With GW (G₀W₀@r2SCAN), we obtain for bismuth scandium oxide (BiScO$_3$) [R3c] (on the lattice of BiGaO3) a calculated minimum direct band gap of 4.041 eV.

With DFT (PBEsol), we obtain for Ga$_3$Os [P4$_2$/mnm] (at 6 GPa) (remark: without LO-TO splitting) a highest-frequency Γ mode without LO–TO splitting of 328 cm⁻¹.

Calculations on LaCu [P63/mmc] with DFT (PBEsol) yield an atomic volume of 24 Å³ per atom.

Calculations on AsBaPd [P-6m2] (on the lattice of LiBaAs) with PET-OMAD-S (machine-learned potential) yield a G$_{Hill}$ of 21.74 GPa, a Young's modulus (Voigt–Reuss–Hill average) of 56.57 GPa, a single-crystal elastic constant C11 of 85.64 GPa, a single-crystal elastic constant C12 of 45.89 GPa, a single-crystal elastic constant C13 of 27.83 GPa and a single-crystal elastic constant C33 of 62.94 GPa.

With DFT (PBEsol), we obtain for Hf$_2$O [P-3m1] a θ$_D$ from elastic constants of 379.8 K.

With HSE06 hybrid DFT, we obtain for Cu$_2$GeO$_4$ [C2/c] a calculated electronic band gap of 3.2 eV.

With DFT (PBEsol), we obtain for cadmium carbodiimide (CdCN$_2$) [R-3m] (-0.5% biaxial strain in the (0001) plane) a lowest zone-centre optic mode frequency (negative when imaginary) of 191.8 cm⁻¹, an average high-frequency dielectric constant of 4.627, a zero-frequency electronic refractive index (directional average) of 2.151 and a signed birefringence (n$_ε$ − n$_ω$) of 0.743.

With DFT (PBEsol), we obtain for N$_2$TaV [Pmm2] an E$_f$ of -1.3 eV atom⁻¹.